Ni4GaSn [Pmc21, orthorhombic]
functional: r²SCAN
plasma frequency: 2.94 eV
rms Fermi velocity: 3.50 ×10⁵ m/s
resistivity times mean free path: 21.4 ×10⁻¹⁶ Ω m²
lowest plasma frequency: 2.36 eV
highest plasma frequency: 3.74 eV
resistivity times mean free path along best axis: 13.6 ×10⁻¹⁶ Ω m²

Ba2Au4Sn3Bi [P-4m2, tetragonal]
functional: r²SCAN
plasma frequency: 4.23 eV
rms Fermi velocity: 6.64 ×10⁵ m/s
resistivity times mean free path: 19.7 ×10⁻¹⁶ Ω m²
lowest plasma frequency: 2.79 eV
highest plasma frequency: 4.79 eV
resistivity times mean free path along best axis: 15.5 ×10⁻¹⁶ Ω m²

La5Sn3Cl [P63/mcm, hexagonal]
functional: r²SCAN
plasma frequency: 1.45 eV
rms Fermi velocity: 2.45 ×10⁵ m/s
resistivity times mean free path: 60.8 ×10⁻¹⁶ Ω m²
lowest plasma frequency: 1.07 eV
highest plasma frequency: 2.01 eV
resistivity times mean free path along best axis: 32.1 ×10⁻¹⁶ Ω m²

NiRh3Ga [Cmcm, orthorhombic]
functional: r²SCAN
plasma frequency: 3.65 eV
rms Fermi velocity: 2.63 ×10⁵ m/s
resistivity times mean free path: 10.8 ×10⁻¹⁶ Ω m²
lowest plasma frequency: 2.64 eV
highest plasma frequency: 4.07 eV
resistivity times mean free path along best axis: 8.61 ×10⁻¹⁶ Ω m²

RhTi6S12 [C2/m, monoclinic]
functional: r²SCAN
plasma frequency: 1.76 eV
rms Fermi velocity: 2.77 ×10⁵ m/s
resistivity times mean free path: 47.5 ×10⁻¹⁶ Ω m²
lowest plasma frequency: 1.42 eV
highest plasma frequency: 1.93 eV
resistivity times mean free path along best axis: 41.0 ×10⁻¹⁶ Ω m²

La2Ru2Si2C [C2/m, monoclinic]
functional: r²SCAN
plasma frequency: 2.58 eV
rms Fermi velocity: 3.60 ×10⁵ m/s
resistivity times mean free path: 28.2 ×10⁻¹⁶ Ω m²
lowest plasma frequency: 1.96 eV
highest plasma frequency: 2.92 eV
resistivity times mean free path along best axis: 22.7 ×10⁻¹⁶ Ω m²

Na3AmSb2 [P-3m1, trigonal]
functional: r2SCAN+rVV10
plasma frequency: 1.67 eV
rms Fermi velocity: 2.49 ×10⁵ m/s
resistivity times mean free path: 47.6 ×10⁻¹⁶ Ω m²
lowest plasma frequency: 0.64 eV
highest plasma frequency: 2.00 eV
resistivity times mean free path along best axis: 34.2 ×10⁻¹⁶ Ω m²

Ba2Zn2Sb3 [C2/m, monoclinic]
functional: r2SCAN+rVV10
plasma frequency: 0.28 eV
rms Fermi velocity: 2.22 ×10⁵ m/s
lowest plasma frequency: 0.15 eV
highest plasma frequency: 0.40 eV
resistivity times mean free path along best axis: 797 ×10⁻¹⁶ Ω m²

ScRh2Si2 [I4/mmm, tetragonal]
functional: r²SCAN
plasma frequency: 4.37 eV
rms Fermi velocity: 5.22 ×10⁵ m/s
resistivity times mean free path: 14.8 ×10⁻¹⁶ Ω m²
lowest plasma frequency: 3.75 eV
highest plasma frequency: 5.40 eV
resistivity times mean free path along best axis: 10.3 ×10⁻¹⁶ Ω m²

Tl2MnSb2Se6 [C2/m, monoclinic]
functional: r2SCAN+rVV10
plasma frequency: 2.02 eV
rms Fermi velocity: 3.09 ×10⁵ m/s
resistivity times mean free path: 40.0 ×10⁻¹⁶ Ω m²
lowest plasma frequency: 1.79 eV
highest plasma frequency: 2.21 eV
resistivity times mean free path along best axis: 33.1 ×10⁻¹⁶ Ω m²

CaPd2Al4 [P42/mnm, tetragonal]
functional: r²SCAN
plasma frequency: 4.65 eV
rms Fermi velocity: 5.58 ×10⁵ m/s
resistivity times mean free path: 15.0 ×10⁻¹⁶ Ω m²
lowest plasma frequency: 4.56 eV
highest plasma frequency: 4.81 eV
resistivity times mean free path along best axis: 14.9 ×10⁻¹⁶ Ω m²

SrAuAl [P63/mmc]
functional: r²SCAN
plasma frequency: 5.58 eV
rms Fermi velocity: 7.01 ×10⁵ m/s
resistivity times mean free path: 12.0 ×10⁻¹⁶ Ω m²
lowest plasma frequency: 4.88 eV
highest plasma frequency: 5.91 eV
resistivity times mean free path along best axis: 11.3 ×10⁻¹⁶ Ω m²

Ca6As2ON [P4/mmm, tetragonal]
functional: r²SCAN
plasma frequency: 2.66 eV
rms Fermi velocity: 4.52 ×10⁵ m/s
resistivity times mean free path: 33.1 ×10⁻¹⁶ Ω m²
lowest plasma frequency: 2.33 eV
highest plasma frequency: 2.81 eV
resistivity times mean free path along best axis: 29.3 ×10⁻¹⁶ Ω m²

Zr5Rh6Zn [Immm, orthorhombic]
functional: r²SCAN
plasma frequency: 3.74 eV
rms Fermi velocity: 3.55 ×10⁵ m/s
resistivity times mean free path: 13.5 ×10⁻¹⁶ Ω m²
lowest plasma frequency: 2.87 eV
highest plasma frequency: 4.40 eV
resistivity times mean free path along best axis: 10.4 ×10⁻¹⁶ Ω m²

Ca2Mg3Pt2Ga [Cm, monoclinic]
functional: r²SCAN
plasma frequency: 4.00 eV
rms Fermi velocity: 5.20 ×10⁵ m/s
resistivity times mean free path: 17.8 ×10⁻¹⁶ Ω m²
lowest plasma frequency: 2.54 eV
highest plasma frequency: 4.63 eV
resistivity times mean free path along best axis: 12.8 ×10⁻¹⁶ Ω m²

Hf4IrAu [P4/mmm, tetragonal]
functional: r²SCAN
plasma frequency: 3.69 eV
rms Fermi velocity: 4.43 ×10⁵ m/s
resistivity times mean free path: 17.3 ×10⁻¹⁶ Ω m²
lowest plasma frequency: 2.52 eV
highest plasma frequency: 4.16 eV
resistivity times mean free path along best axis: 13.6 ×10⁻¹⁶ Ω m²

TiNb6Rh [Cmmm]
functional: r²SCAN
plasma frequency: 5.06 eV
rms Fermi velocity: 4.06 ×10⁵ m/s
resistivity times mean free path: 8.63 ×10⁻¹⁶ Ω m²
lowest plasma frequency: 4.30 eV
highest plasma frequency: 6.19 eV
resistivity times mean free path along best axis: 6.34 ×10⁻¹⁶ Ω m²

Ni3Pt2 [I4/mmm, tetragonal]
functional: r²SCAN
plasma frequency: 6.54 eV
rms Fermi velocity: 4.43 ×10⁵ m/s
resistivity times mean free path: 6.57 ×10⁻¹⁶ Ω m²
lowest plasma frequency: 5.74 eV
highest plasma frequency: 6.91 eV
resistivity times mean free path along best axis: 5.90 ×10⁻¹⁶ Ω m²

HfNi4Zn [F-43m, cubic]
functional: r²SCAN
plasma frequency: 3.52 eV
rms Fermi velocity: 2.88 ×10⁵ m/s
resistivity times mean free path: 12.1 ×10⁻¹⁶ Ω m²

HfZrBiAs [P63mc, hexagonal]
functional: r²SCAN
plasma frequency: 2.36 eV
rms Fermi velocity: 4.28 ×10⁵ m/s
resistivity times mean free path: 42.0 ×10⁻¹⁶ Ω m²
lowest plasma frequency: 2.16 eV
highest plasma frequency: 2.45 eV
resistivity times mean free path along best axis: 38.4 ×10⁻¹⁶ Ω m²

LaEu3Si4 [Pmm2, orthorhombic]
functional: r²SCAN
plasma frequency: 1.95 eV
rms Fermi velocity: 2.57 ×10⁵ m/s
resistivity times mean free path: 37.3 ×10⁻¹⁶ Ω m²
lowest plasma frequency: 1.24 eV
highest plasma frequency: 2.84 eV
resistivity times mean free path along best axis: 17.9 ×10⁻¹⁶ Ω m²

YIn2Sn [I-4m2, tetragonal]
functional: r²SCAN
plasma frequency: 5.41 eV
rms Fermi velocity: 8.15 ×10⁵ m/s
resistivity times mean free path: 14.7 ×10⁻¹⁶ Ω m²
lowest plasma frequency: 5.08 eV
highest plasma frequency: 5.56 eV
resistivity times mean free path along best axis: 14.2 ×10⁻¹⁶ Ω m²

La4BiSe3 [I4/mmm, tetragonal]
functional: r2SCAN+rVV10
plasma frequency: 4.27 eV
rms Fermi velocity: 6.21 ×10⁵ m/s
resistivity times mean free path: 17.3 ×10⁻¹⁶ Ω m²
lowest plasma frequency: 3.85 eV
highest plasma frequency: 4.47 eV
resistivity times mean free path along best axis: 16.2 ×10⁻¹⁶ Ω m²

SrMg2Zn2Sn2 [R-3m]
functional: r²SCAN
plasma frequency: 3.41 eV
rms Fermi velocity: 7.75 ×10⁵ m/s
resistivity times mean free path: 34.9 ×10⁻¹⁶ Ω m²
lowest plasma frequency: 2.58 eV
highest plasma frequency: 3.76 eV
resistivity times mean free path along best axis: 30.1 ×10⁻¹⁶ Ω m²

V3Mo3Si2 [Pmm2, orthorhombic]
functional: r²SCAN
plasma frequency: 3.33 eV
rms Fermi velocity: 3.94 ×10⁵ m/s
resistivity times mean free path: 18.1 ×10⁻¹⁶ Ω m²
lowest plasma frequency: 2.79 eV
highest plasma frequency: 3.88 eV
resistivity times mean free path along best axis: 13.3 ×10⁻¹⁶ Ω m²

WNi12In3 [P4/mmm, tetragonal]
functional: r²SCAN
plasma frequency: 2.13 eV
rms Fermi velocity: 2.25 ×10⁵ m/s
resistivity times mean free path: 30.8 ×10⁻¹⁶ Ω m²
lowest plasma frequency: 1.33 eV
highest plasma frequency: 2.43 eV
resistivity times mean free path along best axis: 23.8 ×10⁻¹⁶ Ω m²

AuZn5 [Cm, monoclinic]
functional: r²SCAN
plasma frequency: 7.59 eV
rms Fermi velocity: 13.3 ×10⁵ m/s
resistivity times mean free path: 11.7 ×10⁻¹⁶ Ω m²
lowest plasma frequency: 7.29 eV
highest plasma frequency: 7.93 eV
resistivity times mean free path along best axis: 11.3 ×10⁻¹⁶ Ω m²

Sc3ZrCo8 [R3m]
functional: r²SCAN
plasma frequency: 3.08 eV
rms Fermi velocity: 2.23 ×10⁵ m/s
resistivity times mean free path: 13.9 ×10⁻¹⁶ Ω m²
lowest plasma frequency: 2.89 eV
highest plasma frequency: 3.17 eV
resistivity times mean free path along best axis: 13.2 ×10⁻¹⁶ Ω m²

Rb2SrInSb2 [Ibam, orthorhombic]
functional: r2SCAN+rVV10
plasma frequency: 1.89 eV
rms Fermi velocity: 4.45 ×10⁵ m/s
resistivity times mean free path: 62.9 ×10⁻¹⁶ Ω m²
lowest plasma frequency: 0.74 eV
highest plasma frequency: 2.73 eV
resistivity times mean free path along best axis: 31.5 ×10⁻¹⁶ Ω m²

ScNiPdAl [F-43m, cubic]
functional: r²SCAN
plasma frequency: 5.68 eV
rms Fermi velocity: 6.02 ×10⁵ m/s
resistivity times mean free path: 9.34 ×10⁻¹⁶ Ω m²

Au2Zn3Sn2 [P63/mmc, hexagonal]
functional: r²SCAN
plasma frequency: 5.77 eV
rms Fermi velocity: 8.33 ×10⁵ m/s
resistivity times mean free path: 13.2 ×10⁻¹⁶ Ω m²
lowest plasma frequency: 5.63 eV
highest plasma frequency: 6.05 eV
resistivity times mean free path along best axis: 11.4 ×10⁻¹⁶ Ω m²

Rh3Ga [Imm2, orthorhombic]
functional: r²SCAN
plasma frequency: 4.70 eV
rms Fermi velocity: 3.46 ×10⁵ m/s
resistivity times mean free path: 8.66 ×10⁻¹⁶ Ω m²
lowest plasma frequency: 3.85 eV
highest plasma frequency: 5.82 eV
resistivity times mean free path along best axis: 6.12 ×10⁻¹⁶ Ω m²